First-principles data

PtS₅SeSn₂ [P3m1, trigonal]; rev-vdW-DF2; heat of formation -0.46 eV per atom